Simulation summary

orthorhombic PtSn4 (Ccce) was studied in r2SCAN+rVV10, where its density of states within about 0.2 eV of the Fermi level equals 0.282 states/eV per atom.